crystal & symmetry & system & functional & result \\
\hline
CrLiTe$_2$ & P-3m1, no. 164 & - & PBE & formation energy -0.52 eV per atom \\
V$_2$FeSbO$_8$ & Immm, no. 71 & double counting: following, kelvin: 600 & PBEsol+DMFT at 600 K & relative spectral weight of the magnetic ions at the poorer edge of that gap 72 % \\
TlOF & Fddd, no. 70 & - & HSE06 & calculated smallest direct band-gap energy E$_g$,dir 0.68 eV \\
LuLiK$_2$F$_6$ & Fm-3m, no. 225 & - & r2SCAN & calculated band gap 6.84 eV \\
BeZn$_2$MgTe$_4$ & I-4, no. 82 & - & HSEsol & calculated smallest direct band-gap energy E$_g$,dir 2.77 eV; ρ$_{calc}$ 5.09 g/cc; energy above the convex hull of competing phases 28 meV/atom \\
monoclinic CoGe & C2/m & - & r2SCAN & formation energy -0.05 eV per atom \\
V2(PO4)N & Fdd2 & element: V & PBEsol+U+V & mean U_LR 6.47 eV; linear-response inter-site V averaged over the ligands 1.21 eV; d-orbital contribution to the valence band maximum from PBEsol+U+V 48 % \\
La2CuGaO6 & R-3 & - & r2SCAN & atomic volume 11.7 Å³/atom \\